Simulation summary

rev-vdW-DF2 run on the reaction Ru(Cp)* + O* → Ru* + cyclo[CH(O)CHCHCHCH]* on Ru(10-15) (remark: the saddle is only one stage's, and another may be higher; the barrier may be far too high, as the path may not begin at the reactant's lowest pose; DFT didn't follow the whole path) finished: dTS(Ru-C), breaking bond = 2.15 Å, r(C···O) of the newly forming bond in the transition structure = 1.80 Å, imaginary frequency of the transition state (magnitude, rigid slab) = 488 cm-1, net adsorbate charge at the transition state from Bader analysis = -0.79 e, E_ZPE(TS) − E_ZPE(IS) = -0.03 eV
rev-vdW-DF2 run on Ru(C2H5)F4* + H* -> RuF4* + C2H6* step on the Al-terminated RuAl(100) slab (remark: the saddle is only one stage's, and another may be higher; a much lower path may exist; DFT didn't follow the whole path) finished: dTS(Ru-C), breaking bond = 2.25 Å, r(C···H) of the newly forming bond in the transition structure = 1.53 Å, imaginary frequency of the transition state (magnitude, rigid slab) = 425 cm-1, net adsorbate charge at the transition state from Bader analysis = -2.49 e, E_ZPE(TS) − E_ZPE(IS) = 0.04 eV